Simulation summary

We ran PET-OMAD-S (machine-learned potential) on a Se dopant on a S site (SeS) (site 2 of 7) in TiSn3S7Te in P3m1 (1 in every 21 substituted) (remark: doubtful: it includes the strain energy of another functional's geometry) and found that its substitution energy E_sub is 0.19 eV.
We ran r2SCAN meta-GGA on a Pb dopant on a Bi site (PbBi) in trirutile MgBi2O6 (1 in every 8 substituted) and found that its substitution energy E_sub is 1.75 eV.
We ran HSE06 hybrid DFT on Ir substituting for Ta in Ta2AlC MAX phase in P63/mmc (1 in 16) and found that its substitution energy E_sub is 2.21 eV.
We ran DFT (PBEsol) on a S dopant on a Se site (SSe) in Ni3Bi2Se2 in I2_13 (1 in every 8 substituted) and found that its substitution energy E_sub is -0.37 eV.
We ran SG4 on Si substituting for Al (site 1 of 2) in W3Mo3Al2 in Pmm2 (1 in 8) (remark: doubtful: it includes the strain energy of another functional's geometry) and found that its substitution energy E_sub is -0.53 eV.
When an As dopant on a Se site (AsSe) in ZrPtS2Se2 in P-3m1 (1 in every 8 substituted) is calculated with OFR2 (remark: doubtful: it includes the strain energy of another functional's geometry), the substitution energy E_sub is 0.94 eV.
We ran HSE06 hybrid DFT on a Sb dopant on an As site (Sb_{As}) in VPd5As in P4/mmm (1 in every 4 substituted) (remark: doubtful: it includes the strain energy of another functional's geometry) and found that its substitution energy E_sub is 0.30 eV.
When Pd substituting for Au in La2AuIn8 in P4/mmm (1 in 4) is calculated with MACE-MPA-0 (machine-learned potential), the substitution energy E_sub is -0.84 eV.